Crystal, Case, Method, Remark, ²H quadrupole coupling C_Q (eQV_zz/h) [MHz], Quadrupole asymmetry parameter η
"In-Ga-Zn oxide (amorphous, 1:2:1 metal atomic ratio)", "H atom (of a hydroxyl; nearest O at 0.970 and 2.20 Å; its O has Ga at 1.93 Å (which has 5 O), Ga at 1.93 Å (4 O)) at interstitial H (charge +1; as a hydroxyl; nearest metals Ga at 2.5 Å, Ga at 2.5 Å, Zn at 2.9 Å, In at 3.0 Å and In at 4.0 Å)", LAK on r²SCAN geometries, "such values missed their lab check, which had only other elements; a learned potential made the glass; includes a lasting rearrangement of the glass", 0.283, 0.09
amorphous In-Ga-Zn oxide (In:Ga:Zn = 5:1:6), "H atom (neighbours Zn at 1.54 Å (which has 3 O), In at 2.03 Å (4 O); nearest O at 2.34 and 2.77 Å) at an O vacancy with one H 2.6 Å away (charge -1; as H on metal; the missing O was bonded to 2 In and 2 Zn; the metals nearest to the vacant site are In at 1.6 Å, In at 1.9 Å, Zn at 2.6 Å, Zn at 2.7 Å and Zn at 2.9 Å)", DFT (r2SCAN), "such values missed their lab check, which had only other elements; a learned potential made the glass; it may ionize in a larger cell; metals trap two of the electrons, and in HSE06 such forms are almost never as stable as charge +1", 0.083, 0.20
"In-Ga-Zn oxide (amorphous, 2:1:2 metal atomic ratio)", "H atom (neighbours Zn at 1.61 Å (which has 3 O), Ga at 1.84 Å (3 O); nearest O at 2.48 and 2.54 Å) at an O vacancy holding one H (charge -1; as H on metal; the missing O was bonded to 1 In, 1 Ga and 1 Zn; nearest metals Ga at 1.5 Å, Zn at 1.9 Å, In at 2.0 Å, Zn at 3.4 Å and Zn at 3.7 Å)", HSE06 on r²SCAN geometries, "such values missed their lab check, which had only other elements; a learned potential made the glass; it may ionize in a larger cell; metals trap two of the electrons, and in HSE06 such forms are almost never as stable as charge +1", 0.063, 0.42
"In-Ga-Zn oxide (amorphous, 3:2:1 metal atomic ratio)", "H atom (neighbours Zn at 1.53 Å (which has 3 O), Ga at 2.00 Å (3 O); nearest O at 2.44 and 2.62 Å) at an O vacancy holding two H (charge 0; as two H on metals; the missing O was bonded to 1 In, 1 Ga and 1 Zn; nearest metals Ga at 1.8 Å, Zn at 1.9 Å, In at 2.2 Å, Ga at 3.2 Å and Ga at 3.5 Å)", DFT (r2SCAN), "such values missed their lab check, which had only other elements; a learned potential made the glass", 0.079, 0.19
"In-Ga-Zn oxide (amorphous, 1:4:1 metal atomic ratio)", "H atom (of a hydroxyl; nearest O at 0.984 and 1.92 Å; its O has Ga at 1.95 Å (which has 4 O), Zn at 2.23 Å (5 O), In at 2.42 Å (5 O)) at an O vacancy holding two H (charge +2; as one H on metal and a hydroxyl; the missing O was bonded to 1 In, 1 Ga and 1 Zn; nearest metals Ga at 2.0 Å, In at 2.2 Å, Zn at 2.2 Å, Ga at 3.2 Å and Ga at 3.8 Å)", HSE06 on r²SCAN geometries, "such values missed their lab check, which had only other elements; a learned potential made the glass", 0.237, 0.04
amorphous gallium-zinc oxide (1:1 Ga:Zn), "H atom (of a hydroxyl; nearest O at 0.983 and 1.71 Å; its O has Ga at 1.86 Å (which has 5 O), Zn at 1.94 Å (4 O)) at interstitial H (charge -1; as a hydroxyl; nearest metals Zn at 2.4 Å, Ga at 2.5 Å, Ga at 2.6 Å, Zn at 2.7 Å and Ga at 3.0 Å)", HSE06 on r²SCAN geometries, "such values missed their lab check, which had only other elements; a learned potential made the glass; metals trap two of the electrons; includes a lasting rearrangement of the glass", 0.232, 0.06
"In-Ga-Zn oxide (amorphous, 2:1:3 metal atomic ratio)", "H atom (neighbours In at 1.74 Å (which has 5 O); nearest O at 2.46 and 2.51 Å) at an O vacancy holding one H (charge -1; as H on metal; the missing O was bonded to 1 In, 1 Ga and 1 Zn; nearest metals Zn at 1.7 Å, Ga at 1.7 Å, In at 2.3 Å, In at 2.8 Å and Zn at 3.2 Å)", HSE06 on r²SCAN geometries, "such values missed their lab check, which had only other elements; a learned potential made the glass; it may ionize in a larger cell; metals trap two of the electrons, and in HSE06 such forms are almost never as stable as charge +1", 0.062, 0.06
"In-Ga-Zn oxide (amorphous, 2:3:1 metal atomic ratio)", "H atom (neighbours In at 1.89 Å (which has 4 O), In at 1.90 Å (4 O); nearest O at 2.74 and 2.79 Å) at an O vacancy holding one H (charge -1; as H on metal; the missing O was bonded to 3 In; nearest metals In at 1.8 Å, In at 2.3 Å, In at 2.5 Å, Zn at 2.9 Å and Ga at 3.0 Å)", DFT (r2SCAN), "such values missed their lab check, which had only other elements; a learned potential made the glass; metals trap two of the electrons, and in HSE06 such forms are almost never as stable as charge +1", 0.052, 0.44
amorphous indium-zinc oxide (2:1 In:Zn), "H atom (of a hydroxyl; nearest O at 0.965 and 2.47 Å; its O has Zn at 2.01 Å (which has 5 O), Zn at 2.15 Å (5 O), In at 2.19 Å (6 O)) at interstitial H (charge -1; as a hydroxyl; nearest metals Zn at 2.4 Å, In at 2.5 Å, Zn at 2.8 Å, Zn at 2.8 Å and Zn at 2.9 Å)", LAK on r²SCAN geometries, "such values missed their lab check, which had only other elements; a learned potential made the glass; it may ionize in a larger cell; metals trap two of the electrons, and in HSE06 such forms are almost never as stable as charge +1; includes a lasting rearrangement of the glass", 0.307, 0.04